B1WC run on Al₂Tl₂Li₄Se₅S₃ (P1) (remark: doubtful: it includes the strain energy of another functional's geometry) finished: mixing enthalpy with respect to I-4 Li₂TlAlSe₄ and I-4 Li₂TlAlS₄ = 3.054 meV per atom